[r²SCAN] NbTcTe [F4̄3m]: theoretical electronic band gap = 0.17 eV